## C interstitial near the SiO2/4H-SiC(1-100) interface, 0.1 Å into the amorphous SiO2 from interface 1, bonded to 1 C + 1 O + 1 Si at charge +2, bonded to 1 C + 3 Si at charge -2
TASK results
remark: one site in one model; shallow levels aren't counted; includes a wider rearrangement of the stack
stable charge state q at E_F = E_V (4H-SiC): 2 e
q(E_F = E_C), 4H-SiC: -1 e